DFT results

## MnCuP$_4$ (P2/m)
HSE06 results
heat of formation: 0.07 eV/atom